Task: estimate the optB88-vdW//rev-vdW-DF2 result for the H-transfer step from adsorbed NHN to the Ru(0001) surface, NHN* → N2* + H* (remark: not checked against measurements).
Answer: reaction energy E_rxn, non-interacting separate adsorbates -0.84 eV

Task: estimate the DD-PBE0 on HSE06 geometries result for a substitutional vanadium impurity at the Ga site in InGaZnO4 (P2/m, #10) (Ga and Zn ordered in rows, charge +1, spin 1/2, about Cs symmetry).
Answer: total spin population on the Ga atoms 0.00 electrons, total spin population on the In atoms 0.01 electrons, total spin population on the O atoms 0.02 electrons, total spin population on the V atoms 0.97 electrons and total spin population on the Zn atoms 0.00 electrons

Task: estimate the ωB97M-V//r²SCAN+rVV10 result for acetic acid adsorbed on amorphous SiO2 with 2.1 OSiMe3 and 2.1 OH per nm² (coverage 0.69 per nm², reacted: C3H7O2 (with CH3 from the surface, on Si)) (remark: not checked against measurements; one small patch, and a learned potential made the glass; the surface is metastable, as it has a lower form; other products may be lower).
Answer: energy change on reactive adsorption of the gas-phase molecule (negative if exothermic) -1.29 eV

Task: estimate the LAK on r²SCAN geometries result for a Zn atom (bonded to 4 O; 2.38 Å from the defect) at interstitial H (charge -1; as a hydroxyl; nearest metals Zn at 2.2 Å, Zn at 2.4 Å, Zn at 2.4 Å, In at 2.6 Å and Zn at 2.7 Å) in amorphous In-Zn oxide (In:Zn = 1:3) (remark: such values missed their lab check; a learned potential made the glass; it may ionize in a larger cell; metals trap two of the electrons, and in HSE06 such forms are almost never as stable as charge +1; includes a lasting rearrangement of the glass).
Answer: C_Q (e²qQ/h) of ⁶⁷Zn 16.3 MHz